Crystal, Space group, Case, Theory, Result
HfTaSnSe6, Cm, at a pressure of 4.5 GPa, rev-vdW-DF2, calculated E_gap 0.00 eV
BaMgTe2, P4/mmm, -, r2SCAN meta-GGA, volumetric mass density 4.710 g/cm^3; mean nearest-neighbor separation 3.323 Å; cell length a 4.702 Å; cell parameter along the c axis 6.646 Å; average nearest-neighbor distance at the 6-coordinate Mg site 3.324 Å